First-principles data

compound & symmetry & theory & result \\
\hline
tetragonal BaNi$_{2}$As$_{2}$ & - & r2SCAN & rms displacement along one axis at 0 K (Ba) 0.040 Å; rms displacement along one axis at 0 K (Ni) 0.050 Å; rms displacement along one axis at 0 K (As) 0.045 Å \\
Heusler Ni2NbGa & Fm-3m & r2SCAN & rms displacement along one axis at 0 K (Ni) 0.054 Å; rms displacement along one axis at 0 K (Nb) 0.036 Å; rms displacement along one axis at 0 K (Ga) 0.041 Å \\
hexagonal Cs$_{3}$B$_{6}$H$_{12}$Se$_{4}$Br & #186 & r2SCAN & rms displacement along one axis at 0 K (Cs) 0.054 Å; rms displacement along one axis at 0 K (B) 0.073 Å; rms displacement along one axis at 0 K (H) 0.148 Å; rms displacement along one axis at 0 K (Se) 0.051 Å; rms displacement along one axis at 0 K (Br) 0.059 Å \\
orthorhombic ordered Sr$_{0.25}$Ca$_{0.75}$Se & #65 & r²SCAN+rVV10 & rms displacement along one axis at 0 K (Sr) 0.042 Å; rms displacement along one axis at 0 K (Ca) 0.052 Å; rms displacement along one axis at 0 K (Se) 0.043 Å \\
monoclinic BaSr$_{3}$Zr$_{4}$O$_{12}$ & #6 & r2SCAN & rms displacement along one axis at 0 K (Ba) 0.035 Å; rms displacement along one axis at 0 K (Sr) 0.043 Å; rms displacement along one axis at 0 K (Zr) 0.032 Å; rms displacement along one axis at 0 K (O) 0.061 Å \\
CsTlBr4 & P212121 & r²SCAN+rVV10 & rms displacement along one axis at 0 K (Cs) 0.056 Å; rms displacement along one axis at 0 K (Tl) 0.045 Å; rms displacement along one axis at 0 K (Br) 0.059 Å \\
GdTe & Fm-3m & r²SCAN+rVV10 & rms displacement along one axis at 0 K (Gd) 0.040 Å; rms displacement along one axis at 0 K (Te) 0.038 Å \\
tetragonal Cs$_{2}$SeBr$_{4}$Cl$_{2}$ & #139 & r²SCAN+rVV10 & rms displacement along one axis at 0 K (Cs) 0.051 Å; rms displacement along one axis at 0 K (Se) 0.044 Å; rms displacement along one axis at 0 K (Br) 0.054 Å; rms displacement along one axis at 0 K (Cl) 0.066 Å \\
monoclinic Na$_{2}$SrMg(PO$_{4}$)$_{2}$ & #15 & r2SCAN & rms displacement along one axis at 0 K (Na) 0.067 Å; rms displacement along one axis at 0 K (Sr) 0.043 Å; rms displacement along one axis at 0 K (Mg) 0.049 Å; rms displacement along one axis at 0 K (P) 0.040 Å; rms displacement along one axis at 0 K (O) 0.061 Å \\
rhombohedral SrMn$_{2}$(PO$_{4}$)$_{2}$ & #148 & r²SCAN+U & rms displacement along one axis at 0 K (Sr) 0.048 Å; rms displacement along one axis at 0 K (Mn) 0.045 Å; rms displacement along one axis at 0 K (P) 0.040 Å; rms displacement along one axis at 0 K (O) 0.059 Å \\
CdI2-type TiCl2 & P-3m1 & r²SCAN+U+rVV10 & rms displacement along one axis at 0 K (Ti) 0.051 Å; rms displacement along one axis at 0 K (Cl) 0.056 Å \\
tetragonal PbZr$_{3}$O$_{8}$ & #121 & r2SCAN & rms displacement along one axis at 0 K (Pb) 0.030 Å; rms displacement along one axis at 0 K (Zr) 0.034 Å; rms displacement along one axis at 0 K (O) 0.058 Å \\
Y3InC & Pm-3m & r2SCAN & rms displacement along one axis at 0 K (Y) 0.040 Å; rms displacement along one axis at 0 K (In) 0.040 Å; rms displacement along one axis at 0 K (C) 0.059 Å \\
BiCrO3 & C2/c & r²SCAN+U & rms displacement along one axis at 0 K (Bi) 0.031 Å; rms displacement along one axis at 0 K (Cr) 0.035 Å; rms displacement along one axis at 0 K (O) 0.057 Å \\
monoclinic SrCaMgSi$_{2}$O$_{7}$ & #4 & r2SCAN & rms displacement along one axis at 0 K (Sr) 0.042 Å; rms displacement along one axis at 0 K (Ca) 0.054 Å; rms displacement along one axis at 0 K (Mg) 0.050 Å; rms displacement along one axis at 0 K (Si) 0.043 Å; rms displacement along one axis at 0 K (O) 0.061 Å \\
tetragonal Ba$_{3}$Cu$_{2}$Sc$_{2}$O$_{5}$S$_{2}$ & #139 & r2SCAN & rms displacement along one axis at 0 K (Ba) 0.037 Å; rms displacement along one axis at 0 K (Cu) 0.061 Å; rms displacement along one axis at 0 K (Sc) 0.039 Å; rms displacement along one axis at 0 K (O) 0.061 Å; rms displacement along one axis at 0 K (S) 0.054 Å \\